Calculated properties

Crystal  Symmetry  Case  Method  Remark  ω_max(Γ) [1/cm]
cubic MnRhPtAl  #216  -  HSE06  without LO-TO splitting  277
AlNbO4  Pnc2  +1.6% uniaxial strain along [100]  r2SCAN  without LO-TO splitting  877
orthorhombic FrCuS  #63  -  PET-MAD-S 1.6+D3(BJ) (machine-learned potential)  without LO-TO splitting  416
trigonal Si4Ge3Sn  #156  -  HSE06  without LO-TO splitting  474